Computed values

ScTi<sub>3</sub>Ga<sub>4</sub> in Pmma
functional: r2SCAN
volume: 16.3 Å³ per atom

Tl3Bi2InS6 in C2/m
functional: r2SCAN+rVV10
volume: 25.8 Å³ per atom

C22H26F6N6O8PtS2 in P-1
functional: r2SCAN+rVV10
volume: 9.9 Å³ per atom

MgNi<sub>2</sub>Ga<sub>3</sub> in Cmcm
functional: r2SCAN
volume: 14.9 Å³ per atom

CoPdPt<sub>14</sub> in Amm2
functional: r2SCAN
volume: 15.1 Å³ per atom

SrAgGe<sub>2</sub> in P2<sub>1</sub>/m
functional: r2SCAN
volume: 23.1 Å³ per atom

KScPuBr<sub>6</sub> in P-31c
functional: r2SCAN+U
volume: 36.4 Å³ per atom

Ca3Ni2Pd6Pt in R-3m
functional: r2SCAN
volume: 17.6 Å³ per atom